DFT results

Ca2Pd3Y in Cmmm, no. 65 was studied in r2SCAN, where its mean Bader charge (Ca) equals 1.33 e, its mean Bader charge (Y) equals 1.66 e and its mean Bader charge (Pd) equals -1.44 e.

La3Pb13Rh4 in Pm-3n, no. 223 was studied in r2SCAN, where its mean Bader charge (La) equals 1.48 e, its mean Bader charge (Rh) equals -0.74 e and its mean Bader charge (Pb) equals -0.12 e.

Within r2SCAN, Ge4La2MnZn3 in P-4m2, no. 115 is found to have a mean Bader charge (La) of 1.51 e, a mean Bader charge (Mn) of 0.48 e, a mean Bader charge (Zn) of 0.03 e and a mean Bader charge (Ge) of -0.89 e.

IrMn8Mo3 in P3m1, no. 156 was studied in r2SCAN, where its mean Bader charge (Mo) equals 0.26 e, its mean Bader charge (Mn) equals 0.06 e and its mean Bader charge (Ir) equals -1.25 e.

Within r2SCAN, CaCuGdS3 in Cmcm, no. 63 is found to have a mean Bader charge (Ca) of 1.55 e, a mean Bader charge (Gd) of 1.89 e, a mean Bader charge (Cu) of 0.38 e and a mean Bader charge (S) of -1.27 e.

Within r²SCAN+rVV10, Ag2Sn3Te4 in C2/m, no. 12 is found to have a mean Bader charge (Ag) of 0.14 e, a mean Bader charge (Sn) of 0.72 e and a mean Bader charge (Te) of -0.61 e.

FeO12Pu3Rb2 in C2/m, no. 12 was studied in r²SCAN+U, where its mean Bader charge (Rb) equals 0.92 e, its mean Bader charge (Fe) equals 2.00 e, its mean Bader charge (Pu) equals 2.73 e and its mean Bader charge (O) equals -1.00 e.

Within r2SCAN, AlCu3 in Pmmn, no. 59 is found to have a mean Bader charge (Cu) of -0.55 e and a mean Bader charge (Al) of 1.64 e.

Within r²SCAN+U, CsO8PuS2 in R-3, no. 148 is found to have a mean Bader charge (Cs) of 0.93 e, a mean Bader charge (Pu) of 2.32 e, a mean Bader charge (S) of 4.08 e and a mean Bader charge (O) of -1.43 e.

Within r2SCAN, Hf3ZrCN3 in Pm-3m is found to have a mean Bader charge (Hf) of 2.06 e, a mean Bader charge (Zr) of 2.00 e, a mean Bader charge (C) of -2.23 e and a mean Bader charge (N) of -1.98 e.

Within r2SCAN, Ca3Ag4In in P4/mmm is found to have a mean Bader charge (Ca) of 1.35 e, a mean Bader charge (Ag) of -1.01 e and a mean Bader charge (In) of -0.02 e.

Within r2SCAN, NiPd4Zn in P4/mmm, no. 123 is found to have a mean Bader charge (Ni) of 0.36 e, a mean Bader charge (Pd) of -0.22 e and a mean Bader charge (Zn) of 0.52 e.

Within r2SCAN, F6HgRb4 in R-3c, no. 167 is found to have a mean Bader charge (Rb) of 0.90 e, a mean Bader charge (Hg) of 1.23 e and a mean Bader charge (F) of -0.80 e.

Rh2VZn in Pmmm, no. 47 was studied in r2SCAN, where its mean Bader charge (V) equals 1.21 e, its mean Bader charge (Rh) equals -0.80 e and its mean Bader charge (Zn) equals 0.39 e.

Within r2SCAN, Ag9Al2Sr in I4_1/amd, no. 141 is found to have a mean Bader charge (Sr) of 1.46 e, a mean Bader charge (Ag) of -0.41 e and a mean Bader charge (Al) of 1.12 e.

K2Pr4O2Cl9 in P21/m was studied in r²SCAN+rVV10, where its mean Bader charge (K) equals 0.87 e, its mean Bader charge (Pr) equals 2.04 e, its mean Bader charge (O) equals -1.39 e and its mean Bader charge (Cl) equals -0.79 e.

AlAu2Ca2Mg3 in Cm, no. 8 was studied in r2SCAN, where its mean Bader charge (Ca) equals 1.35 e, its mean Bader charge (Mg) equals 1.10 e, its mean Bader charge (Au) equals -3.16 e and its mean Bader charge (Al) equals 0.33 e.

As2FeO8Sc in I-4m2, no. 119 was studied in r²SCAN+U, where its mean Bader charge (Fe) equals 2.05 e, its mean Bader charge (Sc) equals 2.19 e, its mean Bader charge (As) equals 2.83 e and its mean Bader charge (O) equals -1.24 e.

Within r²SCAN+rVV10, CdCl5InSr in C2/c, no. 15 is found to have a mean Bader charge (Sr) of 1.63 e, a mean Bader charge (Cd) of 1.18 e, a mean Bader charge (In) of 0.82 e and a mean Bader charge (Cl) of -0.73 e.

Within r2SCAN, Nb6PdTa5 in Immm, no. 71 is found to have a mean Bader charge (Ta) of -0.07 e, a mean Bader charge (Nb) of 0.27 e and a mean Bader charge (Pd) of -1.29 e.

NOTi4 in I4_1md, no. 109 was studied in r2SCAN, where its mean Bader charge (Ti) equals 0.89 e, its mean Bader charge (O) equals -1.52 e and its mean Bader charge (N) equals -2.03 e.

AgTi4S8 in R-3m was studied in r2SCAN, where its mean Bader charge (Ag) equals 0.59 e, its mean Bader charge (Ti) equals 1.83 e and its mean Bader charge (S) equals -0.99 e.

Within r²SCAN+rVV10, SrPtSb in I41md is found to have a mean Bader charge (Sr) of 1.44 e, a mean Bader charge (Pt) of -1.20 e and a mean Bader charge (Sb) of -0.25 e.

NpPaRb2Te4 in P2/m, no. 10 was studied in r²SCAN+rVV10, where its mean Bader charge (Rb) equals 0.77 e, its mean Bader charge (Pa) equals 1.79 e, its mean Bader charge (Np) equals 1.62 e and its mean Bader charge (Te) equals -1.24 e.

Within r2SCAN, La3PtSn3 in C2/m is found to have a mean Bader charge (La) of 1.39 e, a mean Bader charge (Pt) of -1.56 e and a mean Bader charge (Sn) of -0.87 e.

Within r2SCAN, La2Cu2Ag3 in C2/m is found to have a mean Bader charge (La) of 1.38 e, a mean Bader charge (Cu) of -0.59 e and a mean Bader charge (Ag) of -0.53 e.

Sr3Ge2P4 in P21/c was studied in r²SCAN+rVV10, where its mean Bader charge (Sr) equals 1.45 e, its mean Bader charge (Ge) equals 0.52 e and its mean Bader charge (P) equals -1.35 e.

Within r2SCAN, Sc2CrRh9 in P4/mmm is found to have a mean Bader charge (Sc) of 1.60 e, a mean Bader charge (Cr) of 1.05 e and a mean Bader charge (Rh) of -0.47 e.

YCuSi2 in P21/m was studied in r2SCAN, where its mean Bader charge (Y) equals 1.67 e, its mean Bader charge (Cu) equals -0.58 e and its mean Bader charge (Si) equals -0.54 e.

Within r2SCAN, Zr8O2N3 in C2/m is found to have a mean Bader charge (Zr) of 1.09 e, a mean Bader charge (O) of -1.49 e and a mean Bader charge (N) of -1.91 e.

Cu5Ge2 in R-3m was studied in r2SCAN, where its mean Bader charge (Cu) equals 0.06 e and its mean Bader charge (Ge) equals -0.16 e.

Y2AgZn2 in C2/m was studied in r2SCAN, where its mean Bader charge (Y) equals 1.55 e, its mean Bader charge (Ag) equals -1.11 e and its mean Bader charge (Zn) equals -1.00 e.